With r²SCAN+rVV10, we obtain for monoclinic PbSn3S4 in Pm a lattice parameter a of 6.224 angstrom, a cell parameter along the b axis of 4.065 angstrom and a cell parameter along the c axis of 8.328 angstrom.